DFT results

| crystal | symmetry | system | method | remark | mean electron mass [m_e] |
|---|---|---|---|---|---|
| NaLaScNbO6 | C2/m | under uniaxial strain of +3% in the [100] direction | r2SCAN | doubtful | 0.92 |
| HfZrO4 | Pc | (001) in-plane biaxial strain of -1% | PBEsol | - | 1.67 |
| NaLiTaVO6 | R3 | +2.4% biaxial strain in the (11-20) plane | LDA | doubtful | 1.91 |
| cubic K2MnF6 | - | - | PBEsol | doubtful | 7.89 |
| Sn3N4 | I-43d | - | PBEsol | - | 0.09 |
| AlPO4 | I-4 | under uniaxial strain of -1.2% in the [110] direction | GLLB-SC | - | 0.60 |
| Li2TaPO6 | R3 | - | PBEsol | - | 1.34 |
| InScO3 | P63/mmc | in the InAlO3 lattice | r2SCAN+rVV10 | doubtful | 0.34 |